{"formula": "MgCuO₃", "sg": "R-3", "xc": "SCAN", "maximum local spin moment [Bohr magnetons]": 0.550}
{"formula": "GaAl₅AsP₅", "sg": "Pmm2", "case": "neutral antisite Al on the P sublattice (next to 2 Al and 2 Ga), 24-atom host supercell", "xc": "DFT (PBE)", "average outward displacement of the defect's nearest neighbors [angstrom]": 0.139, "largest atomic shift in the host crystal [angstrom]": 0.189}
{"formula": "rock-salt ScN", "sg": "Fm-3m", "case": "Hf substituting for Sc, 1 in 16", "xc": "DFT (PBEsol)", "lattice constant a [angstrom]": 4.472, "⟨dNN⟩ (dopant site, 6-fold coordination) [angstrom]": 2.205, "relative change in volume per atom [%]": -0.056}
{"formula": "TaWS4", "sg": "P-6m2", "case": "neutral W vacancy, 24-atom cell", "xc": "rev-vdW-DF2", "DOS near EF (about ±0.4 eV) [states/eV per atom]": 0.646}
{"formula": "MnP-type palladium monosilicide (010)", "sg": "Pnma", "case": "6.9 Å slab", "xc": "DFT-LDA", "remark": "doubtful: it includes the strain energy of another functional's geometry", "surface energy per unit area [J/m2]": 1.69}
{"formula": "CoNi2S4", "sg": "Fddd", "case": "Al substituting for Co, 1 in 4", "xc": "PET-OMat-S (machine-learned potential)", "ΔE_sub [eV]": -0.74}
{"formula": "GeSb₂Se₂Te₂", "sg": "R3m", "case": "neutral Sb-site vacancy (next to 3 Se and 3 Te), 28-atom host supercell", "xc": "SCAN", "calculated maximum bandgap in the neighbourhood of the Fermi energy [eV]": 0.348, "calculated HOMO-LUMO energy gap ΔEHL [eV]": 0.000}
{"formula": "TaNbC₂ (110)", "sg": "P4/mmm", "case": "6.7 Å slab", "xc": "r²SCAN+rVV10", "remark": "doubtful", "DOS near EF (about ±0.2 eV) [states/eV per atom]": 0.379}
{"formula": "Mg₂Zn₂S₃Se (11-20)", "sg": "P3m1", "case": "9.8 Å slab", "xc": "DFT (PBEsol)", "mean nearest-neighbour distance [angstrom]": 2.344, "slab thickness between the outermost nuclei [angstrom]": 8.390, "minimum atomic pair distance r_min [angstrom]": 2.234}
{"formula": "HfZrSi2O8", "sg": "I-4m2", "case": "neutral O vacancy (site 1 of 2), 36-atom cell, from the pure elements", "xc": "vdW-DF-cx", "remark": "doubtful: it includes the strain energy of another functional's geometry", "defect formation enthalpy ΔHf [eV]": 5.99}
{"formula": "YSc2In2N5", "sg": "Cm", "case": "Se substituting for N (next to 3 In and 3 Sc), 1 in 15", "xc": "DFT (PBEsol)", "calculated maximum bandgap in the neighbourhood of the Fermi energy [eV]": 1.068, "calculated HOMO-LUMO energy gap ΔEHL [eV]": 0.000}
{"formula": "LaBi₂", "sg": "Cmce", "case": "substitutional Zr impurity at the La site, 1/8 substitution", "xc": "MACE-MPA-0 (machine-learned potential)", "ΔE_sub [eV]": 1.99}